Computed values

| crystal | symmetry | method | result | observed |
|---|---|---|---|---|
| TiGe | #62 | DFT-PBEsol | crystallographic density Dx 6.41 g/cm^3; energy relative to competing phases 31 meV per atom; density of states at the Fermi level 0.23 per eV per atom | TiGe (orthorhombic, Pmm2): density = 5.86 g/cm³ |
| MgBi2 | Pnnm | r2SCAN+rVV10 | crystallographic density Dx 8.29 g/cm^3; energy relative to competing phases 66 meV per atom; cohesive energy Ec 2.40 eV per atom; density of states at the Fermi level 0.37 per eV per atom | - |
| 2H-niobium(IV) telluride | - | r2SCAN+rVV10 | crystallographic density Dx 7.02 g/cm^3; energy relative to competing phases -48 meV per atom; cohesive energy Ec 4.47 eV per atom; density of states at the Fermi level 0.47 per eV per atom | NbTe2 (C2/m): density = 7.6 g/cm³ |
| AgO | P42/m | DFT-r2SCAN | crystallographic density Dx 7.60 g/cm^3; energy relative to competing phases 14 meV per atom; cohesive energy Ec 3.00 eV per atom; density of states at the Fermi level 0.52 per eV per atom | AgO (P21/c): density = 7.5 g/cm³ (298 K) |
| Ru2BeSi | #225 | DFT-r2SCAN | crystallographic density Dx 8.61 g/cm^3; energy relative to competing phases -22 meV per atom; density of states at the Fermi level 0.61 per eV per atom | - |
| TeS2O8 | #5 | r2SCAN+rVV10 | crystallographic density Dx 3.65 g/cm^3; energy relative to competing phases 30 meV per atom; cohesive energy Ec 4.06 eV per atom | - |
| V4S7 | #147 | DFT-r2SCAN | crystallographic density Dx 3.63 g/cm^3; energy relative to competing phases 25 meV per atom; cohesive energy Ec 4.69 eV per atom | - |
| LiSi5C5 | #156 | DFT-r2SCAN | crystallographic density Dx 2.88 g/cm^3; cohesive energy Ec 5.96 eV per atom | - |
| TaNb6Al | #200 | DFT-r2SCAN | crystallographic density Dx 8.88 g/cm^3; energy relative to competing phases -2 meV per atom; cohesive energy Ec 6.38 eV per atom; density of states at the Fermi level 0.86 per eV per atom | - |
| VTcN4H4 | Pmma | DFT-r2SCAN | crystallographic density Dx 4.33 g/cm^3; energy relative to competing phases -17 meV per atom; cohesive energy Ec 4.44 eV per atom | - |
| Ta3As2Se | P-62m | r2SCAN+rVV10 | crystallographic density Dx 12.38 g/cm^3; cohesive energy Ec 6.26 eV per atom; density of states at the Fermi level 0.44 per eV per atom | - |
| InAl3N4 | P-43m | DFT-r2SCAN | crystallographic density Dx 4.52 g/cm^3; energy relative to competing phases 81 meV per atom; cohesive energy Ec 5.21 eV per atom | - |
| BiNOF6 | P-1 | r2SCAN+rVV10 | crystallographic density Dx 4.60 g/cm^3; energy relative to competing phases -36 meV per atom; cohesive energy Ec 3.31 eV per atom | - |
| Sr2Sn2V4WMoO22 | #1 | DFT-r2SCAN | crystallographic density Dx 4.42 g/cm^3; energy relative to competing phases 22 meV per atom; cohesive energy Ec 5.75 eV per atom | - |
| Mg2GaAlO5 | Ima2 | DFT-r2SCAN | crystallographic density Dx 4.21 g/cm^3; energy relative to competing phases 138 meV per atom; cohesive energy Ec 5.40 eV per atom | - |
| spinel ZnSc2S4 | - | DFT-r2SCAN | crystallographic density Dx 3.26 g/cm^3; energy relative to competing phases 2 meV per atom | - |
| Pb6SiO8 | #159 | DFT-r2SCAN | crystallographic density Dx 7.63 g/cm^3; energy relative to competing phases 10 meV per atom; cohesive energy Ec 4.57 eV per atom | - |
| V2SiO4 | #227 | r2SCAN+U | crystallographic density Dx 4.61 g/cm^3; energy relative to competing phases -43 meV per atom | - |
| Tl2AlTi(AsO4)3 | #198 | DFT-r2SCAN | crystallographic density Dx 5.78 g/cm^3; energy relative to competing phases 6 meV per atom; cohesive energy Ec 4.76 eV per atom | - |
| In2Ti9N8 | #166 | DFT-PBEsol | crystallographic density Dx 6.17 g/cm^3; energy relative to competing phases 46 meV per atom; density of states at the Fermi level 0.52 per eV per atom | - |
| Cs10Hf5O2F30 | #12 | r2SCAN+rVV10 | crystallographic density Dx 5.38 g/cm^3; energy relative to competing phases 113 meV per atom; cohesive energy Ec 5.06 eV per atom | - |
| Mg6Ti3O5N4 | P-3m1 | DFT-r2SCAN | crystallographic density Dx 4.15 g/cm^3; energy relative to competing phases 6 meV per atom; cohesive energy Ec 5.64 eV per atom; density of states at the Fermi level 0.14 per eV per atom | - |
| BaBiO3 | Pm-3m | r2SCAN+rVV10 | crystallographic density Dx 7.93 g/cm^3; energy relative to competing phases 28 meV per atom; cohesive energy Ec 4.71 eV per atom; density of states at the Fermi level 0.16 per eV per atom | BaBiO3 (orthorhombic): density = 7.88 g/cm³ |
| copper(II) oxide | #84 | r2SCAN+U | crystallographic density Dx 6.58 g/cm^3; energy relative to competing phases 48 meV per atom | CuO (C2/c): density = 6.45 g/cm³ (298 K) |
| Mg2BC | P63/mmc | DFT-r2SCAN | crystallographic density Dx 2.57 g/cm^3; energy relative to competing phases 209 meV per atom; cohesive energy Ec 4.23 eV per atom; density of states at the Fermi level 0.25 per eV per atom | - |
| HgGe5Si2SbAs | #44 | HSEsol | crystallographic density Dx 5.72 g/cm^3; energy relative to competing phases 83 meV per atom | - |
| HfTa7Ge8As7Se | #99 | DFT-r2SCAN | crystallographic density Dx 10.59 g/cm^3; energy relative to competing phases 63 meV per atom; cohesive energy Ec 5.26 eV per atom | - |
| TiIr3O8 | #71 | DFT-r2SCAN | crystallographic density Dx 9.81 g/cm^3; energy relative to competing phases 42 meV per atom; cohesive energy Ec 5.57 eV per atom; density of states at the Fermi level 0.36 per eV per atom | - |
| Ti3InC2 | #194 | DFT-r2SCAN | crystallographic density Dx 5.84 g/cm^3; energy relative to competing phases -16 meV per atom; cohesive energy Ec 6.17 eV per atom; density of states at the Fermi level 0.27 per eV per atom | - |
| Ga3AlO6 | R3 | DFT-r2SCAN | crystallographic density Dx 5.88 g/cm^3; energy relative to competing phases 18 meV per atom; cohesive energy Ec 5.26 eV per atom | - |
| RuOsP8 | #163 | DFT-r2SCAN | crystallographic density Dx 5.98 g/cm^3; energy relative to competing phases 210 meV per atom; cohesive energy Ec 4.43 eV per atom | - |
| PON | Pca21 | DFT-r2SCAN | crystallographic density Dx 2.75 g/cm^3; energy relative to competing phases 237 meV per atom; cohesive energy Ec 4.72 eV per atom | - |